Simulation summary

r2SCAN on HSE06 geometries predicts that the Al_Si-Be_Si associate in 4H-SiC (4H polytype, charge -1, spin 1, on the hexagonal site of Si and the hexagonal site of Si, about C1 symmetry, nucleus: Si with 4 C at 1.84 to 1.90 Å, 1.87 Å from the atom with the most spin) (remark: the ground state is unsure; the isotropic part lacks core polarization) has a ²⁹Si isotropic hyperfine coupling constant of 12.3 MHz and an anisotropic ²⁹Si hyperfine constant b (A∥ = a + 2b) of -0.45 MHz.